When tetragonal Cs₂HfBr₅I (I4mm, no. 107) (-2% biaxial strain in the (110) plane) is calculated with LAK, the hole mass (harmonic mean over directions) is 0.980 m_e.

When hexagonal Nb₆GaAl (P6̄m2, no. 187) is calculated with MACE-MPA-0 (machine-learned potential) (remark: without LO-TO splitting), the highest zone-center phonon frequency is 271 cm⁻¹.

When tetragonal RuCoCuAl (P4mm, no. 99) (+2.25% shear strain between [001] and [110]) is calculated with PBEsol+DMFT, the largest lasting moment of a d shell in the paramagnet is 0.507 μB, the largest instantaneous moment of a d shell is 1.497 μB and the mass enhancement of the quasiparticles is 1.597.

When orthorhombic K₂SnHfSe₄ (Imma, no. 74) is calculated with B1WC (remark: doubtful: it includes the strain energy of another functional's geometry), the energy relative to the P2/m order with 46% unlike pairs is 19.31 meV/atom.

When monoclinic SrMg₂NiF₈ (P2/m, no. 10) (spins up-up-down) is calculated with DFT-HSE06, the net magnetic moment is 0.06 μB per atom.

We ran DFT (LDA) on hexagonal HfMoSi (P6̄2m, no. 189) (remark: doubtful: it includes the strain energy of another functional's geometry) and found that its formation energy is -0.66 eV per atom.

We ran PBEsol+D3(BJ) on AgHg2GaTe4 (I-42m) (-1.5% biaxial strain in the (001) plane) and found that its calculated band gap is 0.00 eV.

We ran PET-OMAD-S (machine-learned potential) on Hf2SiGe (Pmmm) and found that its shear modulus (Hill average) is 39.65 GPa, its Young's modulus (Hill average) is 107.5 GPa, its Poisson's ratio (Hill average) is 0.355, its longitudinal speed of sound in a polycrystal is 4.064 km/s, its transverse speed of sound in a polycrystal is 1.924 km/s and its elastic Debye temperature is 247.1 K.

When tetragonal Ni₂CuSn (P4/mmm, no. 123) is calculated with DFT-HSE06 (remark: without LO-TO splitting), the highest zone-center phonon frequency is 237 cm⁻¹.

We ran DFT-PBEsol on rhombohedral Ga₇AlP₄Bi₄ (R3m, no. 160) and found that its density of states within about 0.4 eV of the Fermi level is 0.168 states/eV per atom.

We ran DFT-r2SCAN on orthorhombic V₂MoSn (Ama2, no. 40) (+0.75% biaxial strain in the (010) plane) (remark: doubtful: the average over energy may be far from the value at the Fermi level itself, and can even change the other way) and found that its density of states within about 0.2 eV of the Fermi level is 0.519 states/eV per atom.

We ran r2SCAN+D3(BJ) on orthorhombic C₂H₂N₂S₂ (Pbca, no. 61) and found that its longest distance from H to its first shell of neighbours is 1.082 Å.

We ran DFT-PBEsol on orthorhombic Pt₅Ru (Cmmm, no. 65) (remark: without LO-TO splitting) and found that its highest zone-center phonon frequency is 202 cm⁻¹.

When orthorhombic Fe₂Ni (Immm, no. 71) (-1% biaxial strain in the (010) plane) is calculated with MACE-MPA-0 (machine-learned potential), the volume is 11.4 Å³ per atom.

When hexagonal Ba₃As₂Sb (P6̄2m, no. 189) (-3.6% biaxial strain in the (10-10) plane, other dimensions held) is calculated with DFT-PBEsol (remark: doubtful: two programs disagree under PBEsol), the energy relative to the unstrained cell is 25.02 meV/atom.

We ran DFT (LDA) on triclinic Cu₄TeSeS₆ (P1, no. 1) and found that its hole mass (harmonic mean over directions) is 2.599 m_e.

When orthorhombic NbMoAuAl₅ (Pmm2, no. 25) is calculated with DFT-HSE06 (remark: without LO-TO splitting), the highest zone-center phonon frequency is 381 cm⁻¹.

We ran DFT-HSE06 on rhombohedral Sc₂FeCo₃ (R3̄m, no. 166) (+0.8% biaxial strain in the (0001) plane) and found that its calculated band gap is 0.00 eV.

We ran rMS-RPBEl on CsAlSe2 (Immm) (at 8 GPa) and found that its volume is 27.1 Å³ per atom.

We ran DFT (LDA) on SiSeS (P4/mbm) and found that its density of states within about 0.4 eV of the Fermi level is 0.200 states/eV per atom.

We ran MVS on HI3 (P21/m) and found that its median energy of the optical transitions is 5.049 eV.

We ran DFT-PBEsol on Sc2GeSe4 (Fd-3m) (remark: without LO-TO splitting) and found that its highest zone-center phonon frequency is 274 cm⁻¹.

When tetragonal HgCu₈ (I4/mmm, no. 139) is calculated with SevenNet-l3i5 (machine-learned potential), the elastic constant C44 is 45.14 GPa, the Poisson's ratio (Hill average) is 0.397, the longitudinal speed of sound in a polycrystal is 4.050 km/s, the transverse speed of sound in a polycrystal is 1.673 km/s and the elastic Debye temperature is 240.0 K.

When rhombohedral Cu₄Al₃ (R3, no. 146) is calculated with DFT-r2SCAN, the formation energy is -0.15 eV per atom.